compound  symmetry  method  result  observed
LiTlCoS$_2$  No. 74  r²SCAN  theoretical density 5.45 g/cm^3; E$_{compound}$ − E$_{competing}$ phases 22 meV/atom; cohesive energy per atom 3.63 eV per atom  -
Sr$_2$ThO$_4$  No. 55  r²SCAN  theoretical density 6.56 g/cm^3; E$_{compound}$ − E$_{competing}$ phases 28 meV/atom; cohesive energy per atom 6.46 eV per atom  -
Fr$_2$PdBr$_2$Cl$_2$  No. 64  r2SCAN+rVV10  theoretical density 5.31 g/cm^3; E$_{compound}$ − E$_{competing}$ phases -18 meV/atom  -
Cs2AuBr  Fm-3m  r2SCAN+rVV10  theoretical density 5.92 g/cm^3; E$_{compound}$ − E$_{competing}$ phases 18 meV/atom; cohesive energy per atom 2.88 eV per atom  -
PbHfCl$_6$  No. 163  r2SCAN+rVV10  theoretical density 4.56 g/cm^3; E$_{compound}$ − E$_{competing}$ phases 12 meV/atom; cohesive energy per atom 4.10 eV per atom  -
FeHf4I4  Ibam  r2SCAN+rVV10  theoretical density 7.92 g/cm^3; cohesive energy per atom 4.69 eV per atom; electronic density of states at the Fermi level N(E$_F$) 0.508 per eV per atom  -
Ca(IO$_3$)$_2$  No. 4  PBE  theoretical density 3.83 g/cm^3; cohesive energy per atom 3.61 eV per atom  Ca(IO3)2 (lautarite, P21/c): density 4.59 g/cm³
NaOH  No. 62  PBE  theoretical density 1.72 g/cm^3; E$_{compound}$ − E$_{competing}$ phases 21 meV/atom; cohesive energy per atom 3.46 eV per atom  NaOH (Cmcm): density 2.03 g/cm³, cohesive energy 3.4539 eV per atom (enthalpy of atomisation at 298.15 K)
Mg(BF$_4$)I  No. 138  r²SCAN  theoretical density 3.27 g/cm^3; E$_{compound}$ − E$_{competing}$ phases 31 meV/atom; cohesive energy per atom 4.63 eV per atom  -
cesium magnesium tribromide  P63/mmc  PBE  theoretical density 3.75 g/cm^3; E$_{compound}$ − E$_{competing}$ phases -20 meV/atom; cohesive energy per atom 2.94 eV per atom  -
rhombohedral BaTiO3  R3m  r2SCAN+rVV10  theoretical density 6.03 g/cm^3; E$_{compound}$ − E$_{competing}$ phases -49 meV/atom; cohesive energy per atom 6.63 eV per atom  BaTiO3 (phase not stated): density 6.017 g/cm³ (annealed commercial powder, X-ray diffraction)
double perovskite Sr$_2$MnTeO$_6$  No. 14  r2SCAN+U  theoretical density 5.78 g/cm^3; E$_{compound}$ − E$_{competing}$ phases -39 meV/atom  -